{"formula": "In3KAs2Te2", "sg": "P-4m2", "xc": "HSE06", "theoretical band gap [eV]": 0.89}
{"formula": "PbSi3C3Sn", "sg": "Pm", "case": "+1% biaxial strain in the (001) plane", "xc": "r2SCAN+rVV10", "theoretical band gap [eV]": 0.00}
{"formula": "Pd2NiTi", "sg": "P4/mmm", "case": "under 6 GPa", "xc": "r2SCAN", "theoretical band gap [eV]": 0.00}
{"formula": "Al3Ga3InN7", "sg": "R3m", "xc": "HSE06", "theoretical band gap [eV]": 2.08}
{"formula": "Ga2NiRh3", "sg": "P-3m1", "case": "shear strain of +0.75% between the [0001] and [11-20] directions", "xc": "rMS-RPBEl", "theoretical band gap [eV]": 0.00}
{"formula": "CdZn2C3N6", "sg": "C2/m", "xc": "DD-r2SCANH", "theoretical band gap [eV]": 4.37}
{"formula": "PtSr2H4", "sg": "I4/mmm", "case": "under biaxial strain of +2% in the (001) plane", "xc": "optB88-vdW", "theoretical band gap [eV]": 1.22}
{"formula": "MgZnO2", "sg": "P3m1", "case": "1 + 1 superlattice", "experiment": "Mg0.5Zn0.5O (alloy): band gap = 4.5 eV (film, metastable solid solution)", "xc": "PBEsol", "theoretical band gap [eV]": 1.69}